First-principles data

Task: estimate the LAK on r²SCAN geometries result for an In atom (bonded to 4 O; 3.79 Å from the defect) at interstitial H (charge -1; as a hydroxyl; nearest metals Zn at 2.5 Å, Zn at 2.5 Å, Zn at 2.6 Å, Zn at 2.7 Å and In at 2.9 Å) in amorphous In-Zn oxide (In:Zn = 1:5) (remark: such values missed their lab check, which had only other elements; a learned potential made the glass; it may ionize in a larger cell; metals trap two of the electrons, and in HSE06 such forms are almost never as stable as charge +1; includes a lasting rearrangement of the glass).
Answer: QCC C_Q for In-115 -203 MHz

Task: estimate the RPBE on rescaled rev-vdW-DF2 geometries result for Ag in place of one Mo atom 2.4 Å below the Si-terminated hexagonal MoSi2(10-11) surface (remark: the same calculation in rev-vdW-DF2 missed its lab check on pure metals; metastable, as a structure with a displaced host atom lies lower).
Answer: substitution energy E$_{sub}$ (Ag on the Mo site, elemental solid reference states) 2.87 eV and ΔE$_{seg}$ (this site minus the equivalent site at 4.6 Å depth) -0.58 eV

Q: What does HSE06 give for Pt$_{\mathrm{Ga}}$ in zinc-blende GaP (charge +1, spin 1, about Cs symmetry, nucleus: P with 4 Ga at 2.36 Å, 5.95 Å from the atom with the most spin, mean of 2 alike) (remark: the ground state is unsure)?
A: The local spin population from Voronoi analysis is 0.027 electrons, the integrated s spin density inside the atomic PAW sphere is 0.002 electrons and the PAW-sphere p spin population of the atom is 0.015 electrons.

Q: What does harmonic transition-state theory on RPBE//rev-vdW-DF2 give for the reaction CN* → C* + N* on Al/Co-terminated CoAl(110) precovered with 4.4 N per nm² (0.91 nm² cell) (remark: the surface itself rearranges)?
A: The log10 k$_{fwd}$ (s⁻¹) at 200 °C is -8.4, the log10 k$_{fwd}$ (s⁻¹) at 300 °C is -4.7 and the log10 k$_{fwd}$ (s⁻¹) at 400 °C is -2.0.

Task: estimate the rev-vdW-DF2 + harmonic transition-state theory result for hydrogen diffusion from below toward the Ru(10-10) surface (the most weakly bound atom of an adsorbed layer of 14.4 H atoms/nm² (10 per cell), with the others left on the surface, from its most stable site up to 2.15 Å deep to that on the surface, no tunneling) (remark: not checked against measurements; the saddle leads to a state with another adatom moved).
Answer: log₁₀[k(200 °C)/s⁻¹] 8.4, log₁₀[k(300 °C)/s⁻¹] 9.3 and log₁₀[k(400 °C)/s⁻¹] 9.8

Task: estimate the HSE06 result for Ar$_{\mathrm{i}}$ in ScAl$_{7}$N$_{8}$ (Cm, no. 8) (an ordered alloy) (remark: the carriers may be the host's own; a lower state may be missing; the guest may have taken a host atom's site; a further charge may be stable; this method missed its lab check).
Answer: highest stable defect charge state 3 e

Q: What does r²SCAN + T-matrix and Boltzmann transport give for a vacancy on O's site in ZnInGaO4 (R3m) (ordered model, (3 Ga + 1 Zn)-coordinated O site, neutral, averaged over directions) (remark: this method missed its lab check; the real, disordered material conducts heat much less well; a lower structure may have been missed; this charge state may not be the stable one)?
A: The threshold defect concentration (10% decrease in lattice thermal conductivity κ$_{lat}$, 300 K) is 6.6e+19 per cm³.

Task: estimate the r2SCAN result for F on S's site next to O on S's site in 2H-MoS2 (P63/mmc) (2H polytype, at the measured lattice, charge 0, Cs symmetry, local vibrational mode: the 2nd highest of 4).
Answer: isotopic shift in harmonic frequency when the defect's ¹⁶O is replaced by ¹⁸O -25.4 cm^-1

Task: estimate the ωB97M-V//ωB97X-D3(BJ) result for the gas-phase ligand exchange V(N(CH3)2)4 + AlH3 → VH(N(CH3)2)3 + AlH2(N(CH3)2) (remark: not checked against measurements).
Answer: transition-state enthalpy at 298 K relative to the separated reactants, doublet path, step 1 of 2 -18.0 kJ mol⁻¹

Task: estimate the ωB97M-V without VV10//ωB97X-D3(BJ) result for gaseous CoCp(CO)(OH2) (name: aqua(carbonyl)(cyclopentadienyl)cobalt) (remark: a ground state's spin is unsure).
Answer: net dipole moment 3.70 D

Q: What does r2SCAN give for an O atom (neighbours Zn at 2.04 Å (which has 4 O), In at 2.07 Å (4 O), In at 2.19 Å (5 O); 2.4 Å from the defect) at an O vacancy holding one H (charge 0; as H on metal; the missing O was bonded to 3 In; nearest metals In at 2.0 Å, In at 2.3 Å, Zn at 2.8 Å, In at 2.8 Å and Zn at 3.2 Å) in a-In-Zn-O (cation ratio In:Zn = 1:1) (remark: a learned potential made the glass; it may ionize in a larger cell; this form is never the stable one in HSE06)?
A: The local s spin magnetization inside the PAW sphere is 0.008 electrons and the atomic p spin population (PAW sphere) is 0.102 electrons.

Task: estimate the ωB97X-D3(BJ) result for the Ti(CH$_{2}$)Cl$_{3}$ + CH$_{4}$ abstraction channel of the gas-phase Ti(CH$_{3}$)Cl$_{3}$ + CH$_{3}$ reaction.
Answer: activation entropy at 298 K and 1 bar relative to the separated reactants on the doublet surface -129.0 J/(mol K) and zero-point energy correction to the activation enthalpy from separated reactants (doublet pathway) -1.6 kJ mol⁻¹

Q: What does RPBE//rev-vdW-DF2 give for CH$_{3}$N(CH$_{3}$)CH$_{2}$CH$_{2}$NCH$_{2}$_ads → CH$_{3}$N(CH$_{3}$)CH$_{2}$CH$_{2}$NCH_ads + H_ads on aluminum-terminated Ni$_{2}$Al$_{3}$(10-11) (remark: not checked against measurements)?
A: The energy change of the surface reaction, each species adsorbed on its own is -0.04 eV.

Task: estimate the r2SCAN result for Ti-substituted 4H-SiC (P63mc, 6.25% of C atoms replaced, dopant density 3.0×10²¹ cm⁻³) (periodic array of neutral dopants, site beside 4 Si (quasi-cubic), at the undoped r2SCAN lattice, site symmetry m) (remark: not checked against measurements; the structure may be peculiar to so small a cell).
Answer: interatomic distance from Ti averaged over its first nearest neighbors (1NN) 2.333 Å, shortest Ti nearest-neighbor distance 2.235 Å, longest bond distance from Ti to its first coordination shell 2.650 Å, distance of Ti from the ideal lattice position 1.12 Å, average distance from the original host atom to its nearest neighbors before substitution 1.887 Å and average relative lattice constant change expected on relaxing the supercell 1.370 %

Q: What does ωB97M-V//r²SCAN+rVV10 give for the reaction In* + CH3OH(g) → In(OCH3)* + H* (on O) at a top In atom (originally bonded to 5 O) on bare bixbyite In2O3(111) (1.78 nm² cell) (remark: not checked against measurements; a state may be metastable)?
A: The energy of reaction for ligand uptake is -1.62 eV.

Task: estimate the rev-vdW-DF2 result for the reaction Ni(Me-amd)2* → Ni(Me-amd)* + Me-amd* on Al/Ni-terminated NiAl(110) precovered with 4.9 CN per nm² (1.64 nm² cell, Me-amd: N,N'-dimethylacetamidinate) (remark: this method missed its lab check on clean surfaces' barriers; the saddle has no imaginary mode on a rigid slab; the barrier may be too low, as DFT didn't follow the whole path).
Answer: activation barrier relative to the adsorbed reactant 0.68 eV